Calculated properties

r2SCAN gives S on N's site next to a vacancy of N in wurtzite AlN in P63mc (charge -2, atom: S with 4 Al at 2.20 to 2.34 Å, part of the defect) (remark: leaves out electrons in basins with no nucleus) a ground-state q_Bader(S) of -1.74 e.

r2SCAN predicts that S migration by the interstitial mechanism in TiC in Fm-3m (at rest S takes a site of C and pushes that atom out, at the highest saddle for diffusion in three dimensions, S next to 2 C and 2 Ti) has a S Bader charge of -0.10 e and a Bader atomic volume of sulfur of 11.2 Å³.

r2SCAN on r2SCAN+rVV10 geometries predicts that an S atom (bonded to 2 H, and to 2 W of the surface) of intact adsorbed H2S on pristine tungsten (110) substrate (coverage 0.88 per nm²) (remark: at best metastable, as a reacted form is lower) has a ground-state partial charge on S from Bader analysis of -0.22 e, a QTAIM charge of S in the presence of the core hole, including the hole's charge of -0.43 e and a screening electrons gained by the adsorbate with the core hole (Bader count, which overstates charge transfer) of 0.80.